Compound, Space group, Method, Result, measured
Ti₂SiWC₄, "P3m1, No. 156", GGA-PBEsol, cell volume per atom 12.2 Å3/atom, -
MnPb₄S₂Te₃, "I4mm, No. 107", GGA-PBEsol, mass density 7.732 g/cm^3; mean NN distance 2.888 Å; a-axis length 4.343 Å; lattice parameter c 30.30 Å; mean Mn-site bond distance (CN = 6) 2.948 Å, -
MnSeO₄, "Cmcm, No. 63", r²SCAN, maximum local spin moment 4.556 μB, "ordered moment = 4.76 μB (α, NiSO4 type, for Mn, 5 K, neutron diffraction)"
titanium iron cobalt antimonide Ti₂FeCoSb₂, "R3m, No. 160", SevenNet-0 (machine-learned potential), second-order elastic constant C44 41.22 GPa; ν (Hill average) 0.346; vL (polycrystal) 4.831 km s⁻¹; transverse acoustic velocity vT in polycrystalline form 2.341 km s⁻¹; Debye characteristic temperature from elastic data 304.0 K, -